Calculated properties

1. In$_3$GaP$_2$As$_2$ (Cm): PBEsol mean atomic volume 25.3 Å3/atom
2. CoNiAl2 (Cm), on the lattice of PtNiAl2: r²SCAN total magnetic moment per atom 0.32 μB/atom
3. WGeSi (P4/mmm): LAK electronic DOS in a window of about ±0.2 eV centered on the Fermi energy 0.104 states/eV per atom
4. BaIrSiO6 (P312), -2% uniaxial strain along [11-20]: SevenNet-l3i5 (machine-learned potential) wavenumber of the lowest-lying optical phonon at the Brillouin zone centre (negative if imaginary) 82.29 cm-1
5. Cs$_4$TlI$_3$Cl$_2$ (P1): r2SCAN+SOC formation enthalpy -1.79 eV atom⁻¹
6. In$_2$Te (Cmcm): r²SCAN lattice parameter along the a axis 4.397 Å, b 13.14 Å, length of lattice vector c 6.375 Å, density 6.440 g/cm^3, average nearest-neighbour interatomic distance 3.076 Å, smallest first-neighbour distance of tellurium 3.060 Å [experiment: In2Te (phase not stated): density = 6.47 g/cm³]
7. AgAsSe (Pnma): optB86b-vdW (remark: doubtful: it includes the strain energy of another functional's geometry) formation enthalpy 0.01 eV atom⁻¹
8. Cd$_3$ZnSTe$_3$ (P3m1): TASK hole eff. mass (directional harmonic avg.) 0.343 m_e